We ran r2SCAN+rVV10 on a HfS₂-supported HfSSe layer (S-Hf-Se bottom to top) in AbC BcA registry (anion positions in capital letters, lowest plane first, strained to remove the lattice mismatch) (remark: not checked against measurements) and found that its ΔE relative to AbC AbC stacking is 19.97 meV per unit cell, its interlayer distance between facing atomic planes is 3.152 Å, its electrostatic potential difference (vacuum above minus vacuum below) is -37.8 mV, its in-plane rigid-layer mode frequency is 10.3 1/cm, its interlayer breathing frequency ω_LB in the rigid-layer model is 28.8 1/cm and its bottom-to-top interlayer electron transfer Δn is -0.06 ×10¹² cm⁻².